r2SCAN run on BaSc4Au3Ge (P4/nmm) finished: volume = 23.3 Å³/atom
r2SCAN+rVV10 run on CuAlSiTe4 (I-4) finished: calculated band gap = 1.11 eV